Computed values

crystal & symmetry & theory & result \\
\hline
FeSbO$_{4}$ & I4$_{1}$md, no. 109 & PBE0 & formation energy -1.57 eV per atom \\
CuAlSiTe4 & I-4 & r2SCAN+rVV10 & volume 28.5 Å³ per atom \\
RbGdSiS$_{4}$ & P2$_{1}$, no. 4 & r2SCAN+rVV10 & formation energy -1.66 eV per atom \\
RbMo2F6 & I-4m2 & r2SCAN+U & magnetic moment 0.00 μB per atom \\
BaC2O5 & C2/c & HSE & computed least direct gap 6.81 eV \\
Cs$_{2}$NaLaP$_{2}$ & Ibam, no. 72 & r²SCAN & magnetic moment 0.00 μB per atom \\
Li$_{4}$OsO$_{5}$ & C2/c, no. 15 & r²SCAN & magnetic moment 0.00 μB per atom \\
Nb$_{5}$Pt$_{6}$Sn$_{6}$ & C222, no. 21 & GGA-PBE & magnetic moment 0.00 μB per atom \\
SrRu2B2 & Fddd & r²SCAN & computed band gap 0.00 eV \\
TiH & P$\bar{4}$2m, no. 111 & r²SCAN & magnetic moment 0.00 μB per atom \\
MgPtO3 & R3c & vdW-DF-cx & formation energy -1.49 eV per atom \\
Cs$_{2}$PtAs$_{2}$ & Cmcm, no. 63 & HSE & computed least direct gap 1.97 eV \\